DFT results

Q: What does HSE give for RbSnInBr2Cl4 (C2) (remark: doubtful)?
A: The hole effective mass m_h* harmonically averaged over directions is 3.755 m0.

Task: estimate the GGA-PBEsol result for TaZrWSi6 (Fmm2) (remark: without LO-TO splitting).
Answer: highest Γ-point phonon frequency 372 cm^-1

Q: What does vdW-DF-C09 give for aluminum monotelluride (Fm-3m) (-0.75% uniaxial strain along [001])?
A: The N(E) within ~0.2 eV of E_F is 0.449 states/eV per atom, the mean Fermi speed is 9.635 10⁵ m/s, the E_strained − E_unstrained is 0.520 meV per atom and the tension-positive uniaxial stress is -0.873 GPa.

Task: estimate the GGA-PBEsol result for CsRbGeBr4 (I4mm) (+2% biaxial strain in the (110) plane).
Answer: E_strained − E_unstrained 2.519 meV per atom and mean in-plane stress σ_∥ (positive = tensile) 0.531 GPa

Task: estimate the SevenNet-0 (machine-learned potential) result for TaIr5 (Cmmm).
Answer: mean atomic volume 15.0 A^3/atom

Q: What does v2-sregTM give for barium hexafluoroiridate(IV) (R-3m) (-0.75% biaxial strain in the (11-20) plane)?
A: The maximum local spin moment is 0.732 Bohr magnetons.

Task: estimate the PET-OMat-S (machine-learned potential) result for Sc3N2 (P-3m1) (+0.5% biaxial strain in the (0001) plane) (remark: without LO-TO splitting).
Answer: highest Γ-point phonon frequency 524 cm^-1

Q: What does PET-OMat-S (machine-learned potential) give for Ru3AlNi2 (P3m1)?
A: The compression modulus is 225 GPa.